Within r2SCAN meta-GGA, N on As's site at the Ga core of the 30° Shockley partial in gallium arsenide [F-43m] (Burgers vector 1/6⟨112⟩, line along ⟨110⟩, glide plane (111), core structure: glide set, with its core atoms paired along the line, one defect per 16.0 Å of line) (remark: this method missed its lab check in Si) is found to have a dislocation binding energy for a Fermi level 0.18 eV above the valence band maximum, positive if attractive of 0.51 eV and a dislocation binding energy for a Fermi level 0.88 eV above the valence band maximum, positive if attractive of 0.44 eV.